First-principles data

Formula, Symmetry, Method, Result
TbCoC, P42/mmc, r2SCAN, Tb 5d projected DOS at the Fermi level (states/eV per Tb atom) 0.077; Co 3d projected DOS at the Fermi level (states/eV per Co atom) 0.49; C 2p projected DOS at the Fermi level (states/eV per C atom) 0.083
Ni3Ho2B6, Cmmm, r2SCAN, Ho 5d projected DOS at the Fermi level (states/eV per Ho atom) 0.42; Ni 3d projected DOS at the Fermi level (states/eV per Ni atom) 0.49; B 2p projected DOS at the Fermi level (states/eV per B atom) 0.17
SnHf4Sb7, Pm, r2SCAN, Hf 5d projected DOS at the Fermi level (states/eV per Hf atom) 0.37; Sn 5s projected DOS at the Fermi level (states/eV per Sn atom) 0.040; Sn 5p projected DOS at the Fermi level (states/eV per Sn atom) 0.12; Sb 5s projected DOS at the Fermi level (states/eV per Sb atom) 0.025; Sb 5p projected DOS at the Fermi level (states/eV per Sb atom) 0.18
Ga3PtHf4, Pmm2, r2SCAN, Hf 5d projected DOS at the Fermi level (states/eV per Hf atom) 0.73; Pt 5d projected DOS at the Fermi level (states/eV per Pt atom) 0.21; Ga 4s projected DOS at the Fermi level (states/eV per Ga atom) 0.010; Ga 4p projected DOS at the Fermi level (states/eV per Ga atom) 0.18
Sr5Ca3Mn4Fe4O24, Cm, r2SCAN+U, Sr 4d projected DOS at the Fermi level (states/eV per Sr atom) 0.004; Ca 3d projected DOS at the Fermi level (states/eV per Ca atom) 0.005; Mn 3d projected DOS at the Fermi level (states/eV per Mn atom) 0.054; Fe 3d projected DOS at the Fermi level (states/eV per Fe atom) 0.14; O 2p projected DOS at the Fermi level (states/eV per O atom) 0.14
ZnRuMnNb, F-43m, r2SCAN, Nb 4d projected DOS at the Fermi level (states/eV per Nb atom) 0.81; Mn 3d projected DOS at the Fermi level (states/eV per Mn atom) 0.74; Ru 4d projected DOS at the Fermi level (states/eV per Ru atom) 0.53; Zn 3d projected DOS at the Fermi level (states/eV per Zn atom) 0.011
PaEuP2, R-3m, r2SCAN, Eu 5d projected DOS at the Fermi level (states/eV per Eu atom) 0.49; Eu 4f projected DOS at the Fermi level (states/eV per Eu atom) 0.55; Pa 6d projected DOS at the Fermi level (states/eV per Pa atom) 0.48; Pa 5f projected DOS at the Fermi level (states/eV per Pa atom) 1.77; P 3p projected DOS at the Fermi level (states/eV per P atom) 0.052
Mg8SrBa3, R3m, r2SCAN, Ba 5d projected DOS at the Fermi level (states/eV per Ba atom) 1.77; Sr 4d projected DOS at the Fermi level (states/eV per Sr atom) 1.46
Al2NiNb6, P-62m, r2SCAN, Nb 4d projected DOS at the Fermi level (states/eV per Nb atom) 0.79; Ni 3d projected DOS at the Fermi level (states/eV per Ni atom) 0.58; Al 3p projected DOS at the Fermi level (states/eV per Al atom) 0.21
Pt3Pd4Rh, Pmm2, r2SCAN, Rh 4d projected DOS at the Fermi level (states/eV per Rh atom) 1.42; Pd 4d projected DOS at the Fermi level (states/eV per Pd atom) 1.16; Pt 5d projected DOS at the Fermi level (states/eV per Pt atom) 1.25
Ga5InZn, P4/mmm, r2SCAN, Zn 3d projected DOS at the Fermi level (states/eV per Zn atom) 0.014; In 5s projected DOS at the Fermi level (states/eV per In atom) 0.11; In 5p projected DOS at the Fermi level (states/eV per In atom) 0.20; Ga 4s projected DOS at the Fermi level (states/eV per Ga atom) 0.10; Ga 4p projected DOS at the Fermi level (states/eV per Ga atom) 0.31
Fe2Pd5Au2, C2/m, r2SCAN, Fe 3d projected DOS at the Fermi level (states/eV per Fe atom) 0.97; Pd 4d projected DOS at the Fermi level (states/eV per Pd atom) 0.35; Au 5d projected DOS at the Fermi level (states/eV per Au atom) 0.13
Pd7GeAs2, I4/mmm, r2SCAN, Pd 4d projected DOS at the Fermi level (states/eV per Pd atom) 0.24; Ge 4s projected DOS at the Fermi level (states/eV per Ge atom) 0.053; Ge 4p projected DOS at the Fermi level (states/eV per Ge atom) 0.34; As 4s projected DOS at the Fermi level (states/eV per As atom) 0.031; As 4p projected DOS at the Fermi level (states/eV per As atom) 0.42
Rh6BaSi4, P-6m2, r2SCAN, Ba 5d projected DOS at the Fermi level (states/eV per Ba atom) 0.29; Rh 4d projected DOS at the Fermi level (states/eV per Rh atom) 0.37; Si 3p projected DOS at the Fermi level (states/eV per Si atom) 0.14
Sn2Y6ON, Fm-3m, r2SCAN, Y 4d projected DOS at the Fermi level (states/eV per Y atom) 0.89; Sn 5s projected DOS at the Fermi level (states/eV per Sn atom) 0.025; Sn 5p projected DOS at the Fermi level (states/eV per Sn atom) 0.21; O 2p projected DOS at the Fermi level (states/eV per O atom) 0.080; N 2p projected DOS at the Fermi level (states/eV per N atom) 0.13
Sc3MgCu4, R-3m, r2SCAN, Sc 3d projected DOS at the Fermi level (states/eV per Sc atom) 0.81; Cu 3d projected DOS at the Fermi level (states/eV per Cu atom) 0.093
Mg2Pd2Zn, Immm, r2SCAN, Pd 4d projected DOS at the Fermi level (states/eV per Pd atom) 0.10; Zn 3d projected DOS at the Fermi level (states/eV per Zn atom) 0.007
AuRh2Pu, P4/mmm, r2SCAN, Pu 6d projected DOS at the Fermi level (states/eV per Pu atom) 0.32; Pu 5f projected DOS at the Fermi level (states/eV per Pu atom) 0.97; Rh 4d projected DOS at the Fermi level (states/eV per Rh atom) 0.76; Au 5d projected DOS at the Fermi level (states/eV per Au atom) 0.18
BiCaO3, R-3, r2SCAN, Ca 3d projected DOS at the Fermi level (states/eV per Ca atom) 0.028; Bi 6s projected DOS at the Fermi level (states/eV per Bi atom) 0.17; Bi 6p projected DOS at the Fermi level (states/eV per Bi atom) 0.011; O 2p projected DOS at the Fermi level (states/eV per O atom) 0.15
InPt3Pd12, P4/mmm, r2SCAN, Pd 4d projected DOS at the Fermi level (states/eV per Pd atom) 1.30; Pt 5d projected DOS at the Fermi level (states/eV per Pt atom) 1.69; In 5s projected DOS at the Fermi level (states/eV per In atom) 0.073; In 5p projected DOS at the Fermi level (states/eV per In atom) 0.17
Ba4Rh3Cu, Pmm2, r2SCAN, Ba 5d projected DOS at the Fermi level (states/eV per Ba atom) 0.36; Rh 4d projected DOS at the Fermi level (states/eV per Rh atom) 0.65; Cu 3d projected DOS at the Fermi level (states/eV per Cu atom) 0.17
AgPtBr2F4, C2/m, r2SCAN, Ag 4d projected DOS at the Fermi level (states/eV per Ag atom) 0.77; Pt 5d projected DOS at the Fermi level (states/eV per Pt atom) 0.30; Br 4p projected DOS at the Fermi level (states/eV per Br atom) 0.80; F 2p projected DOS at the Fermi level (states/eV per F atom) 0.059
Zn8Cu3Y3, Immm, r2SCAN, Y 4d projected DOS at the Fermi level (states/eV per Y atom) 1.24; Cu 3d projected DOS at the Fermi level (states/eV per Cu atom) 0.10; Zn 3d projected DOS at the Fermi level (states/eV per Zn atom) 0.012
Zn5Cu2Ir, I4/mmm, r2SCAN, Ir 5d projected DOS at the Fermi level (states/eV per Ir atom) 0.49; Cu 3d projected DOS at the Fermi level (states/eV per Cu atom) 0.059; Zn 3d projected DOS at the Fermi level (states/eV per Zn atom) 0.008
Sn5PtSe4, I4/mmm, r2SCAN+rVV10, Pt 5d projected DOS at the Fermi level (states/eV per Pt atom) 0.21; Sn 5s projected DOS at the Fermi level (states/eV per Sn atom) 0.10; Sn 5p projected DOS at the Fermi level (states/eV per Sn atom) 0.18; Se 4p projected DOS at the Fermi level (states/eV per Se atom) 0.16
Y7Pt3, P63mc, r2SCAN, Y 4d projected DOS at the Fermi level (states/eV per Y atom) 1.26; Pt 5d projected DOS at the Fermi level (states/eV per Pt atom) 0.16
Sr4Pd3Au, Pmm2, r2SCAN, Sr 4d projected DOS at the Fermi level (states/eV per Sr atom) 0.35; Pd 4d projected DOS at the Fermi level (states/eV per Pd atom) 0.078; Au 5d projected DOS at the Fermi level (states/eV per Au atom) 0.028
AgIr3Ca2Ge4, P-4m2, r2SCAN, Ca 3d projected DOS at the Fermi level (states/eV per Ca atom) 0.44; Ir 5d projected DOS at the Fermi level (states/eV per Ir atom) 0.65; Ag 4d projected DOS at the Fermi level (states/eV per Ag atom) 0.11; Ge 4s projected DOS at the Fermi level (states/eV per Ge atom) 0.047; Ge 4p projected DOS at the Fermi level (states/eV per Ge atom) 0.46
Mn2OF3, Amm2, r2SCAN+U, Mn 3d projected DOS at the Fermi level (states/eV per Mn atom) 0.16; O 2p projected DOS at the Fermi level (states/eV per O atom) 0.18; F 2p projected DOS at the Fermi level (states/eV per F atom) 0.028
Al2Cu4Sr, I4/mcm, r2SCAN, Sr 4d projected DOS at the Fermi level (states/eV per Sr atom) 0.55; Cu 3d projected DOS at the Fermi level (states/eV per Cu atom) 0.12; Al 3p projected DOS at the Fermi level (states/eV per Al atom) 0.63
Rh3Zn, Cmmm, r2SCAN, Rh 4d projected DOS at the Fermi level (states/eV per Rh atom) 1.01; Zn 3d projected DOS at the Fermi level (states/eV per Zn atom) 0.015
AlPt5Pd2, Pbam, r2SCAN, Pd 4d projected DOS at the Fermi level (states/eV per Pd atom) 1.28; Pt 5d projected DOS at the Fermi level (states/eV per Pt atom) 1.19; Al 3p projected DOS at the Fermi level (states/eV per Al atom) 0.12